First-principles data

According to rev-vdW-DF2, adsorbed CH<sub>3</sub>O on Rh(211) (cyclopentadienyl precoverage 1.7 nm⁻²) (1.78 nm² cell) (remark: the search may have missed a lower arrangement of the layer) has a shortest bond from adsorbate O to surface Rh of 2.07 Å, a C-H bond length within the adsorbate of 1.10 Å and a C-O bond length within the adsorbate of 1.43 Å.
According to r2SCAN+rVV10, a 5-atom Mo cluster on bare IrO2(110) (lowest form found, unreacted with the surface) (remark: this method missed its lab check; may include a change of the surface itself; rests on an intact structure that is metastable against reacting with the surface; the thin slab distorts) has a binding energy per atom against isolated adatoms (positive if bound) of 0.25 eV and an energy to detach one atom as an isolated adatom of -0.06 eV.
At the HSE06 ΔSCF on r2SCAN geometries level, an O atom (of a hydroxyl; neighbours Zn at 2.00 Å (which has 4 O), In at 2.16 Å (6 O), In at 2.29 Å (5 O); H at 1.010 Å; 1.01 Å from the defect) at interstitial H (charge -1; as a hydroxyl; nearest metals Zn at 2.5 Å, Zn at 2.6 Å, Zn at 2.6 Å, Ga at 2.7 Å and In at 2.7 Å) in amorphous In-Ga-Zn oxide (In:Ga:Zn = 2:1:3) (remark: a learned potential made the glass; it may ionize in a larger cell; metals trap two of the electrons, and in HSE06 such forms are almost never as stable as charge +1; without the cell's charged background, about 0.2 eV higher per unit of positive charge) shows a core-level O 1s binding-energy shift (relative to its element's mean in the defect-free film) of 0.30 eV.
At the r2SCAN-D4//ωB97X-D3(BJ) level, an intermediate of the gas-phase ligand exchange Zr(N(CH3)2)4 + AlCl3 → Zr(N(CH3)2)3Cl + Al(N(CH3)2)Cl2 (singlet, with both the old and the new bonds, off the path) (remark: not checked against measurements) shows an enthalpy at 298 K relative to the separated reactants of -210.1 kJ/mol.
According to ωB97X-D3(BJ), the transition state of the gas-phase protolysis RuCp2 + HBr → RuCpBr + CpH (singlet path) has a Ru-C distance (breaking bond) of 2.19 Å, a Ru-C Mayer bond order (breaking bond) of 2.13, a H-Br distance (breaking bond) of 2.22 Å, a H-Br Mayer bond order (breaking bond) of 0.18, a Ru-Br distance (forming bond) of 3.43 Å and a Ru-Br Mayer bond order (forming bond) of 0.21.
According to r2SCAN ΔSCF, the Al<sub>Y</sub>–Ge<sub>Y</sub> complex in cubic Y<sub>2</sub>O<sub>3</sub> (charge +1, on the Y site with 6 O at 2.28 Å and the Y site with 6 O at 2.25 to 2.33 Å, atom: O with 1 Ge at 1.78 Å and 2 Y at 2.37 to 2.38 Å, 1.8 Å from the defect) (remark: such values missed their lab check) has a core-level O 1s binding-energy shift (relative to the perfect crystal) of 0.83 eV, an initial-state part of the O 1s shift (relative to the perfect crystal) of 0.81 eV and a final-state (screening) part of the O 1s shift (relative to the perfect crystal) of 0.02 eV.
According to TASK, a Si dangling bond (backed by two Si and one Ge, a centre of the Pb family) with N in place of the Si near the interface of SiO<sub>2</sub> on Si<sub>0.5</sub>Ge<sub>0.5</sub>(001) strained to the silicon lattice (0.9 Å into the Si0.5Ge0.5 from interface 1) (remark: one site in one model; shallow levels aren't counted) has a stable charge across the gap of Si0.5Ge0.5 of 0.00 e.
According to HSE06, an O atom (bonded to 1 H at 0.97 Å and 2 Al at 1.81 to 2.01 Å; bonded to the added H; 2.9 Å into the amorphous Al2O3 from the interface at the Ga face (0001) of GaN) at interstitial H (charge +1; 2.6 Å into the amorphous Al2O3 from the interface at the Ga face (0001) of GaN) in a stack of Al<sub>2</sub>O<sub>3</sub> on (0001) GaN (remark: one small model of the interface; the glass has partly ordered) has an intrinsic-atomic-orbital (IAO) charge of O (ground state) of -0.74 e.
At the r2SCAN level, titanium diffusion by exchange with a vacancy in niobium nitride Nb<sub>2</sub>N (No. 162) (on Nb's site, paired with a vacancy of Nb) (remark: this method missed its lab check) shows an activation energy of diffusion at a fixed vacancy concentration of 3.13 eV.
According to r2SCAN, an O atom (of a hydroxyl; neighbours Ga at 1.93 Å (which has 3 O), In at 2.27 Å (6 O), Zn at 2.28 Å (5 O); H at 1.004 Å; 1.0 Å from the defect) at interstitial H (charge -1; as a hydroxyl; nearest metals Zn at 2.5 Å, In at 2.6 Å, In at 2.6 Å, Ga at 2.6 Å and In at 2.9 Å) in amorphous In-Ga-Zn-O (In:Ga:Zn = 3:1:1) (remark: such values missed their lab check; a learned potential made the glass; metals trap two of the electrons, and in HSE06 such forms are almost never as stable as charge +1; includes a lasting rearrangement of the glass) has a quadrupole coupling C_Q of ¹⁷O of -4.14 MHz and a field-gradient asymmetry η of 0.55.
At the ωB97M-V/C-PCM//B3LYP-D4 level, Si–O bond cleavage by aqueous H<sub>2</sub>PO<sub>4</sub>⁻ at Si(OH)<sub>2</sub>-O in the Si(OH)<sub>2</sub>O(SiH<sub>2</sub>O) ring (a cluster model of strained SiO<sub>2</sub>) (3 further explicit waters, etchant at 1 mol/L, associative path) (remark: this method missed its lab check) shows a Gibbs energy barrier at 25 °C (largest rise from the reactants or any minimum reached first) of 5.5 kJ/mol and a log10 of the Eyring rate per bond in s⁻¹ (25 °C, 1 mol/L of etchant) of 11.8.
At the r2SCAN+rVV10 level, a neutral Sb atom on Si's site in clean Si(001)-(2×1) terminated by a layer of P (2.36 nm² cell) (remark: a carrier lies partly on the slab's underside; includes a rearrangement of the surface) shows a Hirshfeld charge of the Sb atom (in the third atomic layer (under a dimer row)) of 0.11 e.
At the ωB97M-V//ωB97X-D3(BJ) level, the gas-phase ligand exchange RuH2(O)F2 + SiH4 → RuH3(O)F + SiH3F (remark: not checked against measurements; a species has a lower, rearranged form) shows a reaction enthalpy at 298 K of -157.3 kJ/mol, a Gibbs energy of reaction at 100 °C and 1 bar of -162.4 kJ/mol, a Gibbs energy of reaction at 200 °C and 1 bar of -163.7 kJ/mol, a Gibbs energy of reaction at 300 °C and 1 bar of -164.8 kJ/mol and a Gibbs energy of reaction at 400 °C and 1 bar of -166.0 kJ/mol.
At the r2SCAN ΔSCF level, a Zr atom (bonded to 7 O at 2.05 to 2.49 Å; 2.3 Å from the defect's centre; 3.0 Å into the orthorhombic Hf0.5Zr0.5O2 from the electrode's outer plane that the polarization points towards) at an O vacancy (2.1 Å into the orthorhombic Hf0.5Zr0.5O2 from the electrode's outer plane that the polarization points towards) in a stack of W(001)/orthorhombic Hf<sub>0.5</sub>Zr<sub>0.5</sub>O<sub>2</sub>/W(001) stack with 6.0 extra O atoms per nm² (remark: atoms' shifts narrowly missed their lab check; one small model of the interface; the stack has a lower, rebuilt form; a final state screened by an electron from the metal, up to 1 eV under the poorly screened one; the oxide's binding energies are probably too high) shows a difference of the Zr 3d binding energy from that of gaseous ZrF4 (the solid's counted from the Fermi level, and the gas's from the vacuum level) of -9.55 eV.
According to r2SCAN, Os on Ga's site in beta-Ga2O3 (C2/m) (on the Ga site with 6 O neighbours at a mean 2.00 Å, net spin 3 μB at charge +2 and 2 μB at charge +1) (remark: the host also self-traps holes; such energies were too low in their lab check) has a vertical emission energy if radiative (hole capture at charge +1) of 0.42 eV and a vertical photoionization energy (hole release from charge +2) of 2.03 eV.
At the r2SCAN+rVV10 level, the etch step (*GeH)(*Si)2Si(OH) + H2O(g) + H2O(g) → (*GeH)(*Si)Si(OH)2 + *SiH + H2O(g) (H2O breaking the Si-Si back bond, with a second H2O as the proton's relay) on OH/H-terminated Si<sub>0.5</sub>Ge<sub>0.5</sub>(100) (OH on Si and H on Ge in each dimer, alternating sides of the row) (at the Si that starts bonded to O at 1.66, Si at 2.35, Si at 2.36 and Ge at 2.47 Å, whose 2.36 Å bond breaks, 1.22 nm² cell) (remark: one random arrangement of the alloy) shows a lower bound on the transition state's imaginary frequency of 246 cm-1.